DFT results

ordered Hf$_{0.5}$Zr$_{0.5}$Br$_{4}$ [P2] | r2SCAN+D3(BJ) | average distance between Zr and its 6 nearest neighbours: 2.653 angstrom | average distance between Hf and its 6 nearest neighbours: 2.624 angstrom
Hf1 N5 Nb1 Ti1 Zr2 [Imm2] | r2SCAN | average distance between Zr and its 6 nearest neighbours: 2.259 angstrom
Hf1 N5 Nb1 Ti2 Zr1 [Imm2] | r2SCAN | average distance between Zr and its 6 nearest neighbours: 2.236 angstrom
C3 Hf1 N2 Nb1 Zr3 [Imm2] | r2SCAN | average distance between Zr and its 6 nearest neighbours: 2.315 angstrom
Se10 Sn3 Ti1 Zr1 [Cm] | r2SCAN+D3(BJ) | average distance between Zr and its 6 nearest neighbours: 2.703 angstrom | average distance between Ti and its 6 nearest neighbours: 2.595 angstrom
ordered Hf$_{0.5}$Zr$_{0.5}$WO$_{4}$ [C222] | PBE | average distance between Zr and its 6 nearest neighbours: 2.150 angstrom
Hf1 N4 V1 Zr2 [Cmmm] | PBEsol | average distance between Zr and its 6 nearest neighbours: 2.225 angstrom
Hf1 N3 Zr2 [Immm] | PBE | average distance between Zr and its 6 nearest neighbours: 2.302 angstrom